Simulation summary

P-3m1 Li2CeN2 (0001)/P63/mmc MoTe2 (0001) stack
functional: r2SCAN+rVV10
work of separation W_sep: 0.468 J/m^2
shortest nearest-neighbour distance across the interface: 3.27 Å
interface dipole barrier: -1.45 eV

Pnma SnSe (100)/R-3m CaGa2As2 (10-14) stack
functional: r2SCAN+rVV10
work of separation W_sep: 0.647 J/m^2
shortest nearest-neighbour distance across the interface: 2.68 Å
interface dipole barrier: 0.0465 eV

2D heterostructure WS2/Bi2Te2S
functional: r2SCAN+rVV10 with HSE06 band edges
CBO (top layer − the bottom layer): 1.11 eV

P4/mmm TiAl(101) on Fm-3m BaSe(100)
functional: r2SCAN+rVV10 with HSE06 band edges
remark: this method failed a lab check: a barrier's change between two metals on one substrate
n-type barrier height: 0.210 eV
p-type barrier height: 2.46 eV

I-42d CuGaS2 (110) on F-43m ZnS (110)
functional: r2SCAN+rVV10 with HSE06 band edges
VBO (film − the substrate): 0.921 eV
CBO (film − the substrate): -0.300 eV

Pm-3m BaNbO3 (100)/I4mm Pb2ZrTiO6 (110) [perovskite (100)] stack
functional: r2SCAN+rVV10
shortest nearest-neighbour distance across the interface: 2.01 Å
interface dipole barrier: -0.456 eV

Fm-3m Au (111)/Fm-3m K2S (111) Schottky contact
functional: r2SCAN+rVV10 with HSE06 band edges
remark: this method failed a lab check: a barrier's change between two metals on one substrate
n-type barrier height: 2.72 eV
p-type barrier height: 0.639 eV

P-4m2 InGaSb2(100) [zincblende (110)] on P42/mnm NiF2(110), fit 4
functional: r2SCAN+rVV10 with HSE06 band edges
VBO (film − the substrate): 3.62 eV
CBO (film − the substrate): -2.26 eV

Fm-3m Ag (110)/R-3m CaGa2As2 (11-20) stack
functional: r2SCAN+rVV10
remark: this method failed a lab check: work of separation
work of separation W_sep: 1.39 J/m^2

P6/mmm VB2 (10-11)/P-3m1 CaCd2As2 (0001) stack
functional: r2SCAN+rVV10
shortest nearest-neighbour distance across the interface: 2.16 Å
interface dipole barrier: 1.12 eV

P63/mmc Zr (0001)/R-3m Bi2Te2Se (0001) stack, fit 2
functional: r2SCAN+rVV10
remark: this method failed a lab check: work of separation
work of separation W_sep: 1.95 J/m^2

AgCdAlTe3 (Cm), (100) surface
functional: r2SCAN
remark: may be polar
γ_surf: 0.3 J/m^2

Fm-3m TbAs (100)/R-3m CuGaO2 (01-12) stack
functional: r2SCAN+rVV10
remark: this method failed a lab check: work of separation
work of separation W_sep: 0.970 J/m^2

Immm K2PtS2(001) on Fm-3m SrO(100)
functional: r2SCAN+rVV10 with HSE06 band edges
VBO (film − the substrate): 0.574 eV
CBO (film − the substrate): -1.80 eV

Pnma SnSe (100)/F-43m InP (110) stack
functional: r2SCAN+rVV10
work of separation W_sep: 0.444 J/m^2
shortest nearest-neighbour distance across the interface: 2.68 Å
interface dipole barrier: -0.640 eV

P42/mnm GeO2 (110)/F-43m GaSb (110) stack
functional: r2SCAN+rVV10
work of separation W_sep: 1.09 J/m^2
shortest nearest-neighbour distance across the interface: 1.98 Å
interface dipole barrier: 1.20 eV

F-43m HoAuSn (110) on Fd-3m Si (110)
functional: r2SCAN+rVV10 with HSE06 band edges
remark: 4f levels left out
VBO (film − the substrate): 0.457 eV
CBO (film − the substrate): -0.618 eV

Pbam Ca2SnO4 (010)/Fd-3m Si (111) stack
functional: r2SCAN+rVV10
work of separation W_sep: 2.69 J/m^2
shortest nearest-neighbour distance across the interface: 1.64 Å
interface dipole barrier: -0.0912 eV

Fm-3m Al (111)/P63/mmc Zr2N2S (0001) stack
functional: r2SCAN+rVV10
remark: this method failed a lab check: work of separation
work of separation W_sep: 1.27 J/m^2

P63/mmc Zr(10-11) on I4/mcm KN3(001)
functional: r2SCAN+rVV10
remark: this method failed a lab check: work of separation
work of separation W_sep: 3.04 J/m^2

Fm-3m NbN (100)/I4/mmm Sr4As2O (001) Schottky contact
functional: r2SCAN+rVV10 with HSE06 band edges
remark: this method failed a lab check: a barrier's change between two metals on one substrate
n-type barrier height: 0.396 eV
p-type barrier height: 1.35 eV

Ag (111)–ζ-Fe2N-type V2C (111) interface
functional: r2SCAN+rVV10
work of separation W_sep: 2.36 J/m^2
work of adhesion (capped at twice the metal surface energy): 2.36 J/m^2
contact angle: 24.8 °
equilibrium interface separation d_eq: 1.66 Å

Pnma IrSi (010)/Immm Na2PtO2 (011) stack
functional: r2SCAN+rVV10
shortest nearest-neighbour distance across the interface: 2.89 Å
interface dipole barrier: 2.72 eV

Pm-3m NbIr3 (100)/C2/m Hf2Te (001) stack
functional: r2SCAN+rVV10
work of separation W_sep: 2.92 J/m^2
shortest nearest-neighbour distance across the interface: 2.55 Å
contact potential difference Φ(film) − Φ(substrate): 1.61 eV

I4/mcm Pt3Ge (112)/Pnma PtSi (101) stack
functional: r2SCAN+rVV10
work of separation W_sep: 3.09 J/m^2
shortest nearest-neighbour distance across the interface: 2.31 Å
contact potential difference Φ(film) − Φ(substrate): 0.0110 eV

Fm-3m Al (110)/C2/c V2Se9 (110) stack
functional: r2SCAN+rVV10
remark: this method failed a lab check: work of separation
work of separation W_sep: 1.10 J/m^2

Pnnm FeSe2(010) on R-3 CaPdF6(11-20)
functional: r2SCAN+rVV10
work of separation W_sep: 1.52 J/m^2
shortest nearest-neighbour distance across the interface: 1.89 Å
interface dipole barrier: -2.23 eV

Pnma FeB (210)/Fm-3m NaCl (100) Schottky contact
functional: r2SCAN+rVV10 with HSE06 band edges
remark: this method failed a lab check: a barrier's change between two metals on one substrate
n-type barrier height: 2.96 eV
p-type barrier height: 3.73 eV

Pnma LaAsTe(001) on P63/mmc MoSe2(0001)
functional: r2SCAN+rVV10 with HSE06 band edges
VBO (film − the substrate): 1.03 eV
CBO (film − the substrate): 0.0863 eV

GaAs/Al0.125Ga0.875As0.3125P0.6875 heterojunction grown on GaAs(001)
functional: HSE06 + spin-orbit coupling
CBO (second layer − the first layer): 0.140 eV
VBO (first layer − the second layer): 0.252 eV
computed E_g(first layer): 1.30 eV
computed E_g(second layer): 1.70 eV

I-42d ZnGeAs2 (100) on Fd-3m Si (110), fit 3
functional: r2SCAN+rVV10 with HSE06 band edges
VBO (film − the substrate): 0.175 eV
CBO (film − the substrate): 0.0801 eV

CaCd(CO3)2 (R-3)
functional: r2SCAN
bulk modulus B_0: 94 GPa